r²SCAN+rVV10 predicts that the reaction Si2H6(g) → SiH3* + SiH3* (dissociative adsorption; SiH3 goes to the Si atom and SiH3 to the Ge atom) at the two atoms of one dimer (bare Si and bare Ge) on H-terminated Si0.75Ge0.25(001)-(2×1) apart from the reaction site, pseudomorphically strained to Si (−1.0%) (lateral cell area of 2.36 nm²) (remark: one random arrangement of the alloy) has a Si-Si distance at the transition state (a bond that the reaction forms) of 2.80 Å, a Si-Ge distance at the transition state (a bond that the reaction forms) of 2.58 Å, a Si-Si distance at the transition state (a bond that the reaction breaks) of 2.48 Å and a lower bound on the transition state's imaginary frequency of 221 cm-1.